Simulation summary

clean molybdenum (110) surface, reaction MoO2(acac)2 → C10H13MoO6* + H* (by C-H scission; MoO2(acac)2 = bis(acetylacetonato)dioxomolybdenum) at a full inhibitor layer of (dimethylamino)trimethylsilane (bound by SiMe3(NMe2) → SiC5H14N* + ½ H2; 2.0 per nm²), in-plane cell area 1.54 nm² by r2SCAN+rVV10 (remark: not checked against measurements; the inhibitors move aside, over an unknown barrier) → reaction energy (from the separated reactants to the adsorbed products) -5.42 eV
reaction Ru(CH2CHCHCH2)(PhEt)* → Ru(CH2CHCCH2)(PhEt)* + H* on Ru(10-15), PhEt: ethylbenzene by r2SCAN+rVV10//rev-vdW-DF2 (remark: this method puts whole depositions too far uphill) → reaction energy (each species adsorbed separately) -1.62 eV